DFT results

[DFT-PBEsol] HfZr2O (Cmmm, no. 65), cell parameters taken from HfTi2O (remark: without LO-TO splitting): top zone-centre optical mode = 657 cm^-1
[HISS] Zr2MoAu (Fm-3m, no. 225), +3% biaxial (001) strain at constant perpendicular cell length (remark: without LO-TO splitting): top zone-centre optical mode = 191 cm^-1
[DFT-HSE06] PdSn (P63/mmc), on the lattice of AuSn (remark: without LO-TO splitting): top zone-centre optical mode = 185 cm^-1
[DFT-PBEsol] CsAgCdO2 (C2/m, no. 12) (remark: without LO-TO splitting): top zone-centre optical mode = 514 cm^-1
[DFT-r2SCAN] Cd3BiClI2 (Pm, no. 6) (remark: without LO-TO splitting): top zone-centre optical mode = 193 cm^-1
[DFT-HSE06] Mg4Au4Al3Ga (P-43m) (remark: without LO-TO splitting): top zone-centre optical mode = 278 cm^-1
[SevenNet-l3i5 (machine-learned potential)] Hf3Nb5Ru4 (I4/mmm, no. 139), [001] axis strained uniaxially by -1% (remark: without LO-TO splitting): top zone-centre optical mode = 167 cm^-1
[DFT-PBEsol] ordered RbAu3Se1.5S0.5 (Cm, no. 8) (remark: without LO-TO splitting): top zone-centre optical mode = 336 cm^-1
[DFT (LDA)] ordered PbGe0.2Sn0.8 (I-4m2, no. 119), at a pressure of 4 GPa (remark: without LO-TO splitting): top zone-centre optical mode = 202 cm^-1
[DFT-PBEsol] γ-WO3 (remark: without LO-TO splitting): top zone-centre optical mode = 1064 cm^-1
[PET-OMat-S (machine-learned potential)] CoNi2InSb (P3m1, no. 156) (remark: without LO-TO splitting): top zone-centre optical mode = 284 cm^-1
[MEAM (force field)] L10 VPt, under biaxial strain of +2% in the (001) plane (remark: without LO-TO splitting): top zone-centre optical mode = 566 cm^-1
[DFT-PBEsol] ordered Mg0.5Hg0.5S (C2/m, no. 12) (remark: without LO-TO splitting): top zone-centre optical mode = 353 cm^-1
[DFT-r2SCAN] FeIn3 (P42/mnm, no. 136) (remark: doubtful: a missing or small moment may come from starting with too little spin, or none; without LO-TO splitting): top zone-centre optical mode = 263 cm^-1
[DFT (LDA)] IBr3 (P-1) (remark: without LO-TO splitting): top zone-centre optical mode = 217 cm^-1
[SOGGA] Zn2HgSe2Te (Cm, no. 8), shear strain of +1.5% between the [100] and [010] directions (remark: without LO-TO splitting): top zone-centre optical mode = 212 cm^-1